Crystal & Case & Functional & Remark & ¹⁷O NMR quadrupolar coupling parameter C_Q [MHz] \\
\hline
amorphous InGaZnO4 (cooled at 3 K/ps) & O atom (bonded to 1 In and 4 Zn; 3.44 Å from the defect) at an O vacancy holding one H (charge +1; as H on metal; the missing O was bonded to 2 In and 1 Zn; nearest metals Zn at 1.8 Å, In at 2.1 Å, In at 2.1 Å, Ga at 3.3 Å and Zn at 3.5 Å) & HSE06 on r²SCAN geometries & such values missed their lab check; a learned potential made the glass & -2.38 \\